[r2SCAN meta-GGA] La16O23(O2) (space group P1): bulk elastic modulus = 117 GPa
[vdW-DF-cx] NdCsTe2 (space group #227): formation enthalpy = -1.4 eV per atom